With HSEsol, we obtain for Hg₃SeS₂ (space group C2, #5) a ΔEf of -0.26 eV per atom.